| Formula | System | Functional | Remark | Result |
|---|---|---|---|---|
| otherwise hydrogen-covered (0001̄) face of 4H-SiC with bilayer steps | reaction SiHCl3(g) → SiCl3* + H* (dissociative adsorption) at two neighbouring atoms of a step's edge (bare Si and bare Si), periodic surface cell, 2.62 nm² | RPBE//r²SCAN+rVV10 | not checked against measurements; a structure isn't fully relaxed; its electronic state is in doubt | adsorption energy before reaction (negative if bound) 0.15 eV; reaction energy (from the separated reactants to the product) -2.06 eV |
| F-terminated Si(110) (one F per surface Si atom) | etch step (*Si)(*SiF)2SiF + MeOH(g) → (*Si)(*SiF)2Si(OCH3) + HF(g) (MeOH replacing F), supercell cross-section 1.25 nm² | r²SCAN+rVV10 | not checked against measurements | adsorption energy before reaction (negative if bound) -0.57 eV; reaction energy (from the separated reactants to the separated products) 0.12 eV; reaction energy (from the separated reactants to the adsorbed products, before desorption) 0.10 eV; desorption energy of the gaseous product 0.02 eV |
| amorphous Si2N2O with 1.7 NH2, 3.4 OH and 3.4 NH per nm² | etch step (*NH)2(*O)Si(OH) + H2O(g) → (*NH)(*O)Si(OH)2 + *NH2 (H2O breaking the Si-N back bond), at the Si that starts bonded to O at 1.62, O at 1.66, N at 1.70 and N at 1.73 Å, whose 1.73 Å bond breaks, 1.18 nm² cell | rev-vdW-DF2//r²SCAN+rVV10 | not checked against measurements; one patch of a glass that a learned potential made; one site of one small amorphous model; the surface is metastable, as it has a lower form | adsorption energy before reaction (negative if bound) -0.68 eV; reaction energy (from the separated reactants to the product, at the best site found) -0.85 eV |
| m-HfO₂(1̄11) fluorinated to 18.3 F per nm² | ligand transfer F* + SiCl2(CH3)2 → Cl* + SiFCl(CH3)2, which hands Cl to a top Hf atom (originally bonded to 5 F and 3 O), 1.31 nm^2 surface supercell | ωB97M-V//r²SCAN+rVV10 | not checked against measurements; the starting site has a lower form; the surface is metastable, as it has a lower form | adsorption energy before reaction (negative if bound) -0.60 eV; reaction energy (from the separated reactants to the adsorbed products, before desorption) 0.59 eV |